Calculated properties

Crystal	Space group	Case	Theory	Remark	Result	measured
CuGaI3Br	Cm	-	PBE+D3(BJ)	-	mean interatomic distance between bromine and its 3 nearest neighbouring atoms 2.838 angstrom; mean interatomic distance between iodine and its 3 nearest neighbouring atoms 2.773 angstrom	-
Mg₃CdZn₂O₆	P3m1, trigonal	Bi substituting for Mg (Bi_Mg) (site 3 of 3), 1 in every 9 substituted	GGA-PBE	doubtful	total spin moment ms of the cell 0.125 μB; largest local spin magnetic moment μ_spin 0.013 μB	-
ilmenite KSbO₃	-	Ag substituting for K (Ag_K), 1 in every 8 substituted	r²SCAN	-	computed largest gap near EF 2.554 eV; computed E_LUMO − E_HOMO 2.554 eV	-
NaLiTaNbS6	R3	-	WC	doubtful: it includes the strain energy of another functional's geometry	enthalpy of formation -0.96 eV atom⁻¹	-
alpha-WSi₂	-	Ga substituting for Si (Ga_Si), 25% Ga-doped	GGA-PBEsol	-	density of electronic states g(E) within roughly 0.4 eV on either side of the Fermi level 0.289 states/eV per atom	-
cubic K₂SiF₆	-	-	GGA-PBEsol	-	enthalpy of formation -3.16 eV atom⁻¹	formation enthalpy -2956 kJ/mol (298 K)
Co₂C	Pnnm, orthorhombic	(001) face, 4.2 Å slab	DFT-LDA	-	vacuum work function 5.45 eV	-
KLaO₂	R-3m, rhombohedral	neutral La vacancy (V_La), periodic cell with 28 atoms	GGA-PBEsol	-	mean radial displacement of the defect's first coordination shell (positive outward) 0.416 angstrom; largest displacement magnitude among host-lattice atoms 0.421 angstrom	-
MgCuO₃	R-3, rhombohedral	neutral Mg vacancy (V_Mg), periodic cell with 40 atoms	r²SCAN	-	mean radial displacement of the defect's first coordination shell (positive outward) 0.050 angstrom; largest displacement magnitude among host-lattice atoms 0.189 angstrom	-
InGa₃AlAs₅	Imm2, orthorhombic	(010) face, 4.1 Å slab	PET-MAD-S 1.6 (machine-learned potential)	-	γ_surf 0.55 J/m²	-
zincblende CdS	-	(110) face, 4.2 Å slab	PBE0@PBE	-	computed minimum direct band gap 3.765 eV	bulk CdS (zincblende, F-43m): band gap 2.37 eV
ZrF2	-	sheet	GGA-PBEsol	-	ionisation energy 4.29 eV	-
MgCdZn2O4	R3m	-	MACE-MPA-0 (machine-learned potential)	-	enthalpy of formation -1.72 eV atom⁻¹	-
GdYAl2O6	R32	-	GGA-PBE	-	enthalpy of formation -3.29 eV atom⁻¹	-
LaNiAlSb	Pmn2₁, orthorhombic	-	SevenNet-l3i5 (machine-learned potential)	-	bulk elastic modulus 65 GPa	-
ReFe3	-	(0001) film, about 10 Å thick ({0001} on the underlying hexagonal axes)	GGA-PBE	doubtful	density of electronic states g(E) within roughly 0.2 eV on either side of the Fermi level 1.319 states/eV per atom	-
Zr₂N	P4₂/mnm, tetragonal	(100) face, 5.4 Å slab	GGA-PBE	-	density of electronic states g(E) within roughly 0.2 eV on either side of the Fermi level 1.289 states/eV per atom	-
ordered W₀.₅Mo₀.₅	Cmmm, orthorhombic	(010) face, 6.7 Å slab	GGA-PBEsol	-	γ_surf 3.43 J/m²	-
In₂GaAlO₆	R3, rhombohedral	-	revPBE	-	computed largest gap near EF 2.229 eV; computed E_LUMO − E_HOMO 2.229 eV	-
PbS	I4/mmm, tetragonal	neutral S vacancy (V_S), biaxially strained by +2.25% in the (001) plane, cell of 32 atoms	GGA-PBEsol	-	computed E_LUMO − E_HOMO 0.000 eV	-
Hf₂ZrCN₂	Imm2, orthorhombic	biaxially strained by -1% in the ordered crystal's own (001) plane	vdW-DF-cx	-	density of electronic states g(E) within roughly 0.4 eV on either side of the Fermi level 0.238 states/eV per atom	-
Sc₂InAl₂N₅	R3m, rhombohedral	Zn substituting for Al (Zn_Al) (site 2 of 2), 1 in every 8 substituted	DFT-LDA	-	substitution energy E_sub 3.90 eV	-
ordered Cd₀.₅Zn₀.₅O	R3m, rhombohedral	(11-20) face, 10.0 Å slab	GGA-PBEsol	-	computed minimum direct band gap 0.689 eV	-
ordered CdSe₀.₅Te₀.₅	P3m1, trigonal	(11-20) face, 11.3 Å slab	WC	-	ionisation energy 5.24 eV	-
BaGaGeH	Cm	La substituting for Ba, under +4.5% of biaxial strain in the (11-20) plane, 25% La	GGA-PBE	-	unit-cell edge length a 7.917 angstrom; b-axis length 4.257 angstrom; c 5.465 angstrom; mean distance between the dopant and its 3 nearest neighbours 2.386 angstrom; volumetric strain based on volume per atom -1.308 %	-
Mn₃Sn	P6₃/mmc, hexagonal	(0001) face, 4.2 Å slab	GGA-PBEsol	-	total magnetic moment per atom 2.01 μB/atom	-
HfTe₂	P-3m1, trigonal	sheet, 3 monolayers	revPBE	-	vacuum work function 4.63 eV	-
Co₃ZnSi₅	P3m1, trigonal	neutral Si-on-Zn antisite defect (Si_Zn), periodic cell with 36 atoms	GGA-PBE	-	mean radial displacement of the defect's first coordination shell (positive outward) -0.044 angstrom; largest displacement magnitude among host-lattice atoms 0.114 angstrom	-
NbWS3Te	P3m1	Ta substituting for Nb, 1 in 4	rev-vdW-DF2	doubtful	density of electronic states g(E) within roughly 0.4 eV on either side of the Fermi level 0.470 states/eV per atom	-
Pb6SSe3Te2	P3m1	In substituting for Pb (site 6 of 6), 1 in 18	r²SCAN	doubtful	total spin moment ms of the cell 0.996 μB	-
AlSb	F-43m	As substituting for Sb, 1 in 16	PET-OMAD-S (machine-learned potential)	-	substitution energy E_sub -0.49 eV	-
MgZnSSe	P3m1, trigonal	-	GGA-PBEsol	-	unit-cell edge length a 4.003 angstrom; c 6.499 angstrom; volumetric mass density 3.696 g/cm3; avg. NN distance rNN 2.384 angstrom; mean interatomic distance between zinc and its 4 nearest neighbouring atoms 2.422 angstrom	-